Computed values

Crystal; Case; Theory; Remark; Harmonic vibrational wavenumber ν̃ [1/cm]; Harmonic frequency with H replaced by D [1/cm]
α-quartz SiO2(0001) with 9.7 geminal silanols per nm²; band of the antisymmetric Si-O stretch of O bonded to two Si (one mode per cell) at the reacting site after the step O-H* + SiMe3(NMe2) → O-SiMe3* + HNMe2, 1.4 nm² cell; r²SCAN+rVV10; "such values missed their lab check in r2SCAN+rVV10; the product may have lower forms"; 1028; 1028